DFT results

compound	space group	system	functional	specific surface energy [J/m^2]
Cs3HTe2	#14	(011) surface	r²SCAN+rVV10	0.2
PbBa3Te4	#47	(001) surface	r²SCAN+rVV10	0.5
BePrN	#63	(111) surface	DFT (r2SCAN)	1.0
LaNi4Pt	F-43m	(111) surface	DFT (r2SCAN)	1.1